[r2SCAN+rVV10] SiH2I2 adsorbed on Ge(100)-(2×1), with one Cl on each dimer atom, coverage 0.78 per nm², reacted: split into SiH2ClI (with Cl from the surface, unbound) and I (on Ge), 1 I-Si bond opened (remark: not checked against measurements; other products may be lower): energy change on reactive adsorption of the gas-phase molecule (negative if exothermic) = -0.74 eV
[r2SCAN+rVV10] amorphous SiO_x (x = 1.5) in a supercell of composition Si₄₄O₆₆, reaction Si-Si + HF → Si-F + H-Si of one molecule with one Si-Si bond, at one 2.33 Å bond picked as typical, with the attacked Si bonded to 1 O and 3 Si, and the leaving Si to 3 O and 1 Si at angles of 105°, 110° and 115° to the bond, in the product (remark: the glass is a bond-switching model): Bader charge on Si at the site of attack = 1.52 e, QTAIM charge of the leaving Si atom = 3.12 e, AIM charge on the fluorine atom from the reactant molecule = -0.86 e, Bader charge q(H) of the transferred atom = -0.68 e
[r2SCAN+rVV10] unsupported defect-free monolayer hexagonal BN carrying a single neon atom, permeation TS (remark: bonds of the sheet break open): max. harmonic vib. freq. of the guest (frozen host) = 674 cm-1, wavenumber of the guest's 2nd highest vibration in the harmonic approximation (sheet immobilised) = 340 cm-1, imaginary frequency along the reaction coordinate with the sheet fixed = 255 cm-1
[r2SCAN on HSE06 geometries] ordered Hf₀.₅Zr₀.₅O₂ [Pc], N interstitial, polar orthorhombic phase, Hf and Zr in alternate (001) planes, charge 0, spin 1/2, about C1 symmetry, nucleus: O with 1 N at 1.34 Å, 2 Zr at 2.10 to 2.16 Å and 1 Hf at 2.74 Å, 1.34 Å from the atom with the most spin (remark: in a test radical the isotropic part was over 25% off the all-electron value): isotropic ¹⁷O hyperfine constant A_iso = -30.3 MHz, anisotropic ¹⁷O hyperfine coupling constant b (A∥ = a + 2b) = -32.6 MHz
[optB88-vdW on rev-vdW-DF2 geometries] bare anatase TiO2(101), ordered monolayer of the thiol C10H5F17S (R-SH → RS* + H*, R = 1H,1H,2H,2H-perfluorodecyl, H* on a surface anion) (remark: this kind of calculation missed its lab check; at one density or more, protons moved, so the layer isn't quite the equation's product): grafting density giving the lowest per-molecule energy (of 2.07, 2.58 and 3.45) = 2.58 molecules/nm²
[r2SCAN+rVV10] PbTiO₃(001) thin-film capacitor (polar tetragonal P4mm phase) with TiN(001) electrodes at zero bias (short circuit), 17 cation planes thick, ending in PbO, rock-salt TiN strained to fit the film, abrupt single-domain model, planes counted from the interface that the polarization points away from (remark: not checked against measurements; the electrode is strained by up to 8.1%): mean net Bader charge on the cations of cation layer 1 = 1.32 e, mean net Bader charge on the cations of cation layer 2 = 2.25 e, mean net Bader charge on the cations of cation layer 3 = 1.42 e, mean net Bader charge on the cations of cation layer 4 = 2.27 e, mean net Bader charge on the cations of cation layer 5 = 1.42 e, mean net Bader charge on the cations of cation layer 6 = 2.28 e
[r2SCAN+rVV10] Pb_Hf at the 180° domain wall on (010) in polar orthorhombic Hf₀.₅Zr₀.₅O₂ (space group Pca2_1), opposite sign of tetragonal distortion in the two domains, no polar-layer offset, local Pbca structure, cations layered along [001], defect of charge 0 at fractional coordinates (0, 0, 0) of the paraelectric parent, wall area 53 Å² per defect (remark: not checked against measurements): defect binding energy at the domain wall, where positive values favour binding = 0.015 eV, absolute domain-to-domain energy difference of the defect = 0.000 eV
[r2SCAN+rVV10 on rescaled rev-vdW-DF2 geometries] substitutional Ga at the Si site 2.1 Å below the Ru/Si-terminated CsCl-type RuSi(110) surface (remark: the same calculation in rev-vdW-DF2 missed its lab check on pure metals): formation energy of substitutional Ga at the Si site relative to GaH₃(g) − 3/2 H₂(g) and Si(s) = -0.98 eV, ΔE_seg (this site minus the equivalent site at 4.2 Å depth) = 0.19 eV
[ωB97M-V//ωB97X-D3(BJ)] gas-phase dissociation InMe2(NSi2H6)⁺ → InMe(NSi2H6) + CH3⁺ (remark: not checked against measurements): 0 K dissociation energy = 4.25 eV
[r2SCAN+rVV10] acetic acid adsorbed on chlorinated monoclinic HfO2(-111), with 2.3 terminal Cl and 6.9 bridging Cl per nm², undissociated, 0.76 molecules/nm²: shortest O_ads–Hf_surf bond distance = 2.24 Å, shortest H···Cl hydrogen-bond distance (adsorbate O-H donor) = 2.08 Å, largest change in carbon-oxygen bond length on adsorption = -0.053 Å, largest change in oxygen-hydrogen bond length on adsorption = 0.028 Å, largest change in C–C bond distance upon adsorption = -0.011 Å
[RPBE] cobalt metal (Co) [P6₃/mmc], Mn replacing Co at the 1/3⟨11-20⟩(0001) edge dislocation, 1/3⟨11-20⟩(0001) slip system, line direction ξ = ⟨1-100⟩, 1 defect per 8.7 Å of line length (remark: the guest's moment changes sign between sites or methods): local magnetic moment of Mn in the bulk host (Hirshfeld partitioning) = 2.95 Bohr magnetons
[r2SCAN + transition-state theory with r2SCAN vibrations] Os vacancy on the Al-terminated (111) surface of CsCl-type OsAl, most stable bulk-truncated termination (remark: this method missed its lab check on pure metals' adatoms; may depend on the cell's size; uses lower magnetic states in which it wasn't relaxed; this ideal face wouldn't be stable in equilibrium): log10 of the defect diffusivity in cm²/s at 300 °C = -21.6